First-principles data

crystal & symmetry & case & theory & energy relative to the unstrained cell [meV/atom] & uniaxial stress, positive in tension [GPa] \\
\hline
PdNiGe & P4/nmm & -1% uniaxial deformation along [001] & SevenNet-l3i5 (machine-learned potential) & 0.617 & -1.443 \\